Within BEEF-vdW, Li₂Ba₂ZrSe₃S₂ (C2/m, #12) (remark: doubtful: the cell and its end members may not have kept one structure) is found to have an energy of mixing from Li2Ba2ZrS5 and Li2Ba2ZrSe5 in the C2/m structure of 17.44 meV/atom.
Li2Ba2ZrSeS4 (C2/m) was studied in optB88-vdW (remark: doubtful: it includes the strain energy of another functional's geometry), where its energy of mixing from Li2Ba2ZrS5 and Li2Ba2ZrSe5 in the C2/m structure equals 8.450 meV/atom.